InGa2Zn in P4/mmm, on the lattice of InGa2Sn
functional: DFT (PBEsol)
N(E) within ~0.2 eV of E_F: 0.471 states/eV per atom

SrAlZn2Si2 in P-3m1
functional: DFT (PBEsol)
N(E) within ~0.2 eV of E_F: 0.294 states/eV per atom
ħω_p (directional average): 6.346 eV
ω_p (basal plane): 7.321 eV
Drude ħω_p (c-axis component): 3.688 eV
⟨ρλ⟩ (orientational average): 12.97 10⁻¹⁶ Ω m²
(ρλ)_ab: 10.22 10⁻¹⁶ Ω m²

Ta3Rh5 in Cmmm
functional: DFT-LDA
N(E) within ~0.2 eV of E_F: 0.810 states/eV per atom

TaNiIr2 in I-4m2
functional: MACE-MPA-0 (machine-learned potential)
formation energy per atom: -0.47 eV/atom

Ti6PtAl2 in P-62m
functional: PET-OMAD-S (machine-learned potential)
elastic stiffness constant C44: 66.73 GPa
VRH Poisson's ratio: 0.281
speed of sound (longitudinal, polycrystalline): 5.649 km/s
v_t (polycrystal): 3.119 km/s
Debye characteristic temperature from elastic data: 407.0 K

Na2SnTeO6 in R3, +2% [0001] uniaxial strain, lateral dimensions fixed
functional: DFT (PBEsol)
calculated energy gap: 2.58 eV

NbMo5 in P4/mmm
functional: DFT (PBEsol)
min. optical phonon freq. at Γ (imag. as negative): 106.2 1/cm
phonon-limited in-plane resistivity ρ_ab at 300 K: 5.040 uOhm cm
c-axis resistivity due to electron-phonon scattering at 300 K: 5.670 uOhm cm
λ_ep: 0.330
electron mean free path λ (300 K): 14.71 nm

argutite (GeO2)
functional: SCAN
calculated energy gap: 2.36 eV
measured: band gap 4.6 eV (rutile)